[DD-r2SCAN] silicon-I, B(Si)–Fe(i), net spin 4 μB at charge +1 and 3 μB at charge 0 (remark: the carrier changes its orbital on the way; such barriers missed their lab check, and real ones can be far lower): classical thermal barrier for hole capture from the 1D configuration-coordinate model, starting charge state 0 = 0.01 eV, activation barrier for capture of a hole at charge 0, Marcus model = 0.01 eV
[HISS] zircon-type hafnium silicate, point defect Fe(Hf), net spin 6 μB at charge 0 and 5 μB at charge -1 (remark: the spin is unsure; from an extrapolated curve; such barriers missed their lab check, and real ones can be far lower): classical thermal barrier for hole capture from the 1D configuration-coordinate model, starting charge state -1 = 0.02 eV, activation barrier for capture of a hole at charge -1, Marcus model = 0.02 eV